We ran DFT-PBE on Bi2TiAlO6 in P4/mmm, No. 123 and found that its density is 8.301 g/cm³, its mean distance to the nearest neighbour is 2.074 Å, its lattice constant a is 3.899 Å, its lattice constant c is 7.749 Å and its mean distance from the Ti site to its 6 nearest neighbours is 1.963 Å.